DFT results

compound, space group, case, method, remark, result
bixbyite yttrium(III) oxide, -, "N on the O site paired with N on the O site (N(O)–N(O)), charge +2, spin 1, about C2 symmetry, nucleus: O with 4 Y at 2.22 to 2.35 Å, 3.03 Å from the atom with the most spin, mean of 2 alike", r2SCAN on HSE06 geometries, "the sign means little, as η is near 1", ¹⁷O quadrupolar coupling constant CQ 0.58 MHz
H-abstraction step Mo((CH3)3CN)2(N(CH3)2)2* → Mo((CH3)3CN)2(CH3NCH2)(N(CH3)2)* + H* on Mo(321) with a CH3 precoverage of 5.4 per nm², -, slab area 1.67 × 10⁻¹⁴ cm² per cell, rev-vdW-DF2, "the barrier may be far too high, as the path may not begin at the reactant's lowest pose; the layer rearranges into a higher form than its reference, and a lower one may exist; the search may have missed a lower arrangement of the layer", "C-H separation at the saddle point for the dissociating bond 1.42 Å; ν_imag of the transition state (magnitude, slab frozen) 977 cm-1; net QTAIM charge on the adsorbate in the transition state -2.19 e; zero-point energy contribution to the forward activation barrier -0.15 eV"
h-boron nitride, -, "N on the B site paired with interstitial H (N(B)–H(i)), at the measured lattice, charge -2, spin 1/2, about C1 symmetry, nucleus: N with 1 N at 1.35 Å and 2 B at 1.50 to 1.56 Å, part of the defect and with the most spin", HSE06, -, ¹⁴N isotropic hyperfine coupling constant 25.6 MHz; axial part b of the ¹⁴N hyperfine interaction (A∥ = a_iso + 2b) 28.8 MHz; ¹⁴N quadrupole coupling constant e²qQ/h 3.70 MHz; ηQ 0.73; integrated spin magnetization in the atom's Voronoi volume 0.516 electrons; PAW-sphere s spin population of the atom 0.015 electrons
reaction Rh(C2H4)2* → Rh(C2H4)* + C2H4* on Al/Rh-terminated RhAl(110) precovered with 4.0 Al(CH3) per nm², -, slab area 1.01 × 10⁻¹⁴ cm² per cell, harmonic transition-state theory on optB88-vdW//rev-vdW-DF2, the same calculation in rev-vdW-DF2 missed its lab check on clean surfaces' barriers; an adsorbed state may be short-lived, "log10(k1/s⁻¹), forward step, T = 200 °C 8.7; log10(k1/s⁻¹), forward step, T = 300 °C 9.7; log10(k1/s⁻¹), forward step, T = 400 °C 10.5"
"InGaZnO4 (amorphous, low density, 5.53 g/cm³)", -, "Ga atom (bonded to 5 O; 2.86 Å from the defect) at interstitial H (charge +1; as a hydroxyl; nearest metals Ga at 2.3 Å, Zn at 2.4 Å, Zn at 2.5 Å, Zn at 2.5 Å and Ga at 2.9 Å)", LAK on r2SCAN geometries, such values missed their lab check; a learned potential made the glass, ⁷¹Ga C_Q -17.8 MHz
baddeleyite (zirconium oxide), -, "Nb on the Zr site paired with Sc on the Zr site (Nb(Zr)–Sc(Zr)), charge -1, spin 1/2, about C1 symmetry, nucleus: Zr with 7 O at 2.06 to 2.27 Å, 3.32 Å from the atom with the most spin", r2SCAN on HSE06 geometries, hardly checked against measurements for such a metal; the isotropic part is numerically unsure by about 3 MHz; the isotropic part lacks core polarization; in a test radical the isotropic part was over 25% off the all-electron value, isotropic hyperfine parameter a for zirconium-91 -3.29 MHz
an O vacancy in amorphous SnO2, -, "Fermi level at the conduction band minimum, against ½O2", DD-PBE0, a learned potential made the glass; not checked against measurements, standard deviation of the defect formation energy across sites (q = +2) 0.57 eV
oxidation of the Si–Si bond in the silicon cluster model SiF3–Si(OH)3 by aqueous peracetic acid, -, "microsolvated by 3 additional H2O, c(etchant) = 1 mol/L, oxidation in multiple steps", ωB97M-V/SMD//B3LYP-D4, this method missed its lab check, gas-phase electronic contribution to the activation free energy at 25 °C -18.6 kJ/mol; implicit solvation contribution to the free energy barrier at 25 °C -13.8 kJ/mol; ZPE part of the Gibbs barrier (25 °C) 7.3 kJ/mol; thermal enthalpy term in the activation free energy at 25 °C -3.2 kJ/mol; contribution of the entropy of activation to ΔG‡ at 25 °C (−TΔS‡) 63.5 kJ/mol
bixbyite (Ia-3) In2O3 with a hydroxylated (111) face carrying bridging OH at an areal density of 3.4 nm⁻², -, "surface In atom (bonded to 5 O, and to N of the adsorbate; 1.6 Å below the adsorbate-free surface's top heavy atom) beside reacted Hf(NMe2)4 (turned into C8H25HfN4 (with H from the slab, on In and O)), surface coverage 0.56 nm⁻²", r2SCAN ΔSCF on r2SCAN+rVV10 geometries, "its lab check passed, but had no case like this; other products may be lower", In 3d5/2 chemical shift referenced to the substrate's own In 3d5/2 line 0.20 eV; In 3d5/2 initial-state shift vs. the substrate line 0.28 eV; final-state term of ΔEB(In 3d5/2) relative to the substrate peak -0.08 eV
"AlN(10-10), with one OH on each top Al and one H on each top N, after replacing 4.3 OH per nm² by Br", -, "reaction OH(surface) + HBr(g) → Br(surface) + H2O(g), 0.93 nm² cell", RPBE//r2SCAN+rVV10, not checked against measurements; the starting surface has a lower form, "integral reaction energy at this coverage, averaged from zero coverage 0.12 eV; avg. reaction energy, initial coverage 2.2 nm⁻², final coverage as stated 0.24 eV"
BAs (F-43m) with Be on 1.56% of the B sites (5.7×10²⁰ cm⁻³), -, "periodic array of neutral dopants, at the undoped r2SCAN lattice, no spin-orbit coupling", HSE06 on r2SCAN geometries, not checked against measurements, impurity scattering potential for holes (rms matrix element times cell volume) at q = 0.57 Å⁻¹ and 0.35 eV from the valence band edge 33 eV Å³
clean Cu(110) surface, -, "band of the rock of CH3 bonded to N (mixed with the antisymmetric N-C stretch of CH3 bonded to N; the 4th highest in wavenumber of 4 such; one mode per cell) at the reacting site after the step SiMe3(NMe2) → SiMe3* + NMe2*, computational cell 1.1 nm² in area", r2SCAN+rVV10, the product may have lower forms, contribution of the assigned motion to the band 47 %
"PtF6(ads) → PtF5(ads) + F(ads) on Si-terminated PtSi(011), axes b < a < c, at an Cl precoverage of 5.7 nm⁻²", -, slab area 1.58 × 10⁻¹⁴ cm² per cell, harmonic transition-state theory on r2SCAN+rVV10//rev-vdW-DF2, "the same calculation in rev-vdW-DF2 missed its lab check on clean surfaces' barriers; the surface itself rearranges; the layer rearranges into a higher form than its reference, and a lower one may exist; any barrier to entering the layer is left out; no saddle, as the path falls straight to the products; may be too fast, as any rise to the separated fragments isn't counted; further bonds break past the saddle", "base-10 logarithm of the reaction probability per incident gas molecule at 300 °C, if not blocked by the layer 0.0"
a regular Si-O bond near the interface of nitrided SiO2 on Si(001), -, "0.9 Å into the amorphous SiO2 from interface 1, total charge 0, reaction: among the atoms of Si-O + H2O, a step that breaks O-H and forms Si-O and O-H", RPBE, one path at one site in one model; not checked against measurements, "final-state energy, EFS, with the bare neutral site and H2O in the gas phase as the energy zero 2.00 eV"
iridium dioxide (IrO2), P4_2/mnm, "C diffusing interstitially, stable configuration: substitutional C on the O sublattice plus the ejected O atom", r2SCAN+rVV10 on rescaled r2SCAN geometries, not checked against measurements, diffusion barrier along [001] without ZPE correction 1.81 eV; diffusion barrier along [001] with r2SCAN zero-point correction 1.78 eV
Si(100)-(2×1) with the dangling bond of each dimer atom saturated by H, -, "band of the bend of CH bonded to two C and Hf (mixed with the C-C stretch of CH bonded to two C and Hf; the 4th highest in wavenumber of 6 such; 2 modes per cell) at the reacting site after the step Si-H* + Hf(MeCp)2Me(OMe) → Si-Hf(MeCp)2(OMe)* + CH4, computational cell 1.2 nm² in area", r2SCAN+rVV10, the product may have lower forms, min. harmonic freq. in the band 951 cm-1; harmonic frequency ω of the band's highest-frequency mode 956 cm-1